Simulation summary

DFT (r2SCAN) run on Ni-site Mg at the (011) twin boundary in NiSi (MnP structure type), on the Ni site under the strongest compression, 1 solute/0.66 nm² (remark: not checked against measurements) finished: segregation energy from a substitutional site in bulk NiSi (negative if bound) = 0.24 eV